Crystal  Space group  System  Method  Remark  Result
CoCu2  I4/mmm  (001) surface, slab thickness = 22.0 Å  PET-OMat-S (machine-learned potential)  -  surface formation energy 1.6 J/m²
ordered BaZr0.5Ti0.5O3  Pmm2  neutral O_i defect, 40-atom cell, μi = μi(pure element)  PBE  doubtful: it includes the strain energy of another functional's geometry  formation energy 1.5 eV